First-principles data

Calculations on the (010) surface of Ag4GeCS6 [Cm] (17.7 Å film) with PBE yield an avg. NN distance rNN of 2.134 Å, a film thickness measured between the outermost atomic centers of 15.63 Å and a minimum interatomic distance of 1.708 Å.

Calculations on the (11-20) surface of Al1 N2 Y1 [R-3m, rhombohedral] (6.4 Å film) with PBEsol yield an avg. NN distance rNN of 1.969 Å, a film thickness measured between the outermost atomic centers of 5.340 Å and a minimum interatomic distance of 1.858 Å.

Calculations on a (001)-oriented film of titanium disilicide (TiSi2) (about 8 Å thick, with Hf for the outermost Ti) with PBEsol yield an avg. NN distance rNN of 2.565 Å, an out-of-plane distance between the outermost atoms of 6.735 Å and a shortest interatomic distance between a substituted site and the remainder of the film of 2.684 Å.

Calculations on the (0001) surface of Ag1 Mg3 [P63/mmc, hexagonal] (9.7 Å film) with PBEsol yield an avg. NN distance rNN of 2.929 Å, a film thickness measured between the outermost atomic centers of 7.506 Å and a minimum interatomic distance of 2.852 Å.

Calculations on the (010) surface of P2 S1 Si2 [Cmc21, orthorhombic] (9.4 Å film) with PBEsol yield an avg. NN distance rNN of 2.170 Å, a film thickness measured between the outermost atomic centers of 7.501 Å and a minimum interatomic distance of 2.110 Å.

With PBE, we obtain for the (010) surface of h-TiAl2 (18.2 Å film) an avg. NN distance rNN of 2.730 Å, a film thickness measured between the outermost atomic centers of 16.40 Å and a minimum interatomic distance of 2.684 Å.

Calculations on the (100) surface of ordered InP0.2As0.8 [I-4, tetragonal] (19.1 Å film) with PBEsol yield an avg. NN distance rNN of 2.598 Å, a film thickness measured between the outermost atomic centers of 18.20 Å and a minimum interatomic distance of 2.521 Å.

Calculations on the (100) surface of Mo2Ga5 [P4/mbm] (9.1 Å film) with PBE yield an avg. NN distance rNN of 2.623 Å, a film thickness measured between the outermost atomic centers of 8.521 Å and a minimum interatomic distance of 2.548 Å.

With PBEsol, we obtain for the (11-20) surface of Al1 Ca1 Cu1 Sb2 [P3m1, trigonal] (4.4 Å film) an avg. NN distance rNN of 2.660 Å, a film thickness measured between the outermost atomic centers of 2.880 Å and a minimum interatomic distance of 2.505 Å.

With PBEsol, we obtain for an isolated sheet of ordered MoSeS0.5Te0.5 an avg. NN distance rNN of 2.485 Å, an out-of-plane distance between the outermost atoms of 3.523 Å, a unit-cell parameter a of 3.292 Å, a unit cell dimension b of 5.688 Å, a mean S–neighbor distance (3 nearest neighbors) of 2.399 Å and a mean Se–neighbor distance (3 nearest neighbors) of 2.520 Å.

With PBEsol, we obtain for the (110) surface of B2 NiMn [Pm-3m, cubic] (8.1 Å film) an avg. NN distance rNN of 2.432 Å, a film thickness measured between the outermost atomic centers of 6.213 Å and a minimum interatomic distance of 2.374 Å.

With PBEsol, we obtain for the (111) surface of cubic silver oxide (10.9 Å film) an avg. NN distance rNN of 2.040 Å, a film thickness measured between the outermost atomic centers of 9.468 Å and a minimum interatomic distance of 2.012 Å.